DFT results

1. Ru2PbSi in P21: GGA-PBEsol mean distance between the lead site and the 13 closest atoms 2.938 angstrom